Calculated properties

[r2SCAN] B11 AuTi, zinc substituting for titanium (Zn_Ti), 1-in-16 replacement: lattice constant a = 3.327 angstrom, cell length c = 6.068 angstrom, average bond length at the dopant site (14 nearest neighbors) = 2.976 angstrom, per-atom volume change ΔV/V_0 = -0.203 %
[r2SCAN+rVV10] Ca2PbBr6, Cl substituting for Br (next to 1 Ca and 2 Pb) in a sheet, 1 in 18 (remark: doubtful: it includes the strain energy of another functional's geometry): ΔE_sub = -0.29 eV